Computed values

## F/Ru(10-10) with 1.1 F atoms nm⁻² adsorbed on the originally clean surface, lateral cell area of 0.92 nm²
r2SCAN+rVV10 results
remark: from a provisional projection; r2SCAN+rVV10's magnetism here may be an artefact
mean F-Ru ICOHP for added fluorine bonded to 2 Ru: -2.12 eV
mean F-Ru bond order (ICOBI) for added F bonded to 2 Ru: 0.25